| Compound | Symmetry | Case | Functional | Remark | Result |
|---|---|---|---|---|---|
| Fe$_3$Ni (211) | P4/mmm | - | DFT-r2SCAN | - | work function φ 4.33 eV |
| Hg$_6$SiPo$_4$S$_4$ | F$\bar{4}$3m | - | r²SCAN+rVV10 | - | E$_{form}$ -0.13 eV per atom |
| MnCoIr$_2$ | P4/mmm | - | DFT-r2SCAN | - | maximum local moment m$_{max}$ 3.42 μ_B; saturation magnetisation μ_0M_s 0.09 T; absolute value of the spin polarization at E$_F$ 49 % |
| WOSe | Pmm2 | - | r²SCAN+rVV10 | - | net magnetic moment μ 0.00 μ_B/atom |
| Y$_2$ScNi$_2$Bi$_5$ | P3m1 | - | r²SCAN+rVV10 | - | mean atomic volume 25.8 A^3/atom |
| NiIn2Sb3 | P2 | - | r²SCAN+rVV10 | - | E$_{form}$ -0.17 eV per atom |
| BaCu3Ga5 | R-3m | - | DFT-r2SCAN | - | E$_{form}$ -0.18 eV per atom |
| Ag2TiSnO6 | P2/m | - | r²SCAN+rVV10 | - | ρ 6.59 g/cm3; formation energy ΔE$_{cp}$ relative to the most competing phases 45 meV/atom; E$_{coh}$ per atom 4.81 eV per atom |
| Mg$_3$IrO$_6$ | R3 | - | DFT-r2SCAN | the magnetic order is undecided | net magnetic moment μ 0.00 μ_B/atom |
| FeCuSb | R3m | double counting: fixed, bands: r2scan, kelvin: 600 | r²SCAN+DMFT at 600 K with a fixed double counting | - | smaller of the magnetic-ion shares of the valence and conduction band edge states in DMFT, taken as 0 when no gap exists or a wide band sets it 0.00 %; DMFT average long-lived local moment per Fe atom 2.60 μ_B |
| Fe$_2$IrPd (10$\bar{1}$1) | R$\bar{3}$m | - | DFT-r2SCAN | - | surface energy per unit area 2.10 J m⁻² |
| Ti2MoCr | Pmma | - | DFT-r2SCAN | - | maximum local moment m$_{max}$ 2.47 μ_B; saturation magnetisation μ_0M_s 0.00 T; absolute value of the spin polarization at E$_F$ 0.00 %; energy of the lowest non-ferromagnetic order relative to the ferromagnetic state -245 meV per magnetic atom |
| MnFeCo (110) | Cmcm | - | DFT-r2SCAN | - | surface energy per unit area 2.34 J m⁻² |
| CaC$_2$As$_2$ | Pm | - | DFT-r2SCAN | - | ρ 4.06 g/cm3; formation energy ΔE$_{cp}$ relative to the most competing phases 65 meV/atom; E$_{coh}$ per atom 5.07 eV per atom; DOS at E$_F$ 0.15 per eV per atom |
| Ag2RhSiSe5 | P21/m | - | r²SCAN+rVV10 | - | mean atomic volume 23.4 A^3/atom |
| rocksalt MgTe | - | - | r²SCAN+rVV10 | - | net magnetic moment μ 0.00 μ_B/atom |
| VWNi2 | P-1 | - | DFT-r2SCAN | - | mean atomic volume 12.4 A^3/atom |
| TiFeAl | Pnma | - | DFT-r2SCAN | - | net magnetic moment μ 0.66 μ_B/atom |
| Fe$_5$Sn$_7$ | I4mm | - | DFT-r2SCAN | - | ρ 7.88 g/cm3; formation energy ΔE$_{cp}$ relative to the most competing phases 156 meV/atom; E$_{coh}$ per atom 3.69 eV per atom; DOS at E$_F$ 0.51 per eV per atom |
| FeMoF$_6$ | P4$_1$22 | - | r²SCAN+U | - | mean atomic volume 19.1 A^3/atom |
| Na$_2$Mg$_3$Pb$_2$ (0001) | R$\bar{3}$m | - | DFT-r2SCAN | - | surface energy per unit area 0.19 J m⁻² |
| Mg2NbN3 | Ccc2 | - | DFT-r2SCAN | - | ρ 3.34 g/cm3; formation energy ΔE$_{cp}$ relative to the most competing phases 209 meV/atom; E$_{coh}$ per atom 5.07 eV per atom |
| LaMnAlO$_4$ | Pnma | - | r²SCAN+U | - | E$_{form}$ -3.13 eV per atom |
| SrLa2Re4O12 | R3 | - | DFT-HSE06 | - | calculated energy band gap 1.87 eV |